We ran RPBE ΔSCF on r²SCAN+rVV10 geometries on a surface Ru atom (bonded to 6 Al and 4 Ru, and to S of the adsorbate; 0.1 Å above the adsorbate-free surface's top heavy atom) beside reacted BuSH (split into C4H9S (on Ru) and H (on Ru)) on pristine RuAl (110) facet (coverage 1.00 per nm²) (remark: its lab check passed, but had no case like this; other products may be lower) and found that its ΔE_B(Ru 3d5/2) relative to the substrate line is 0.29 eV.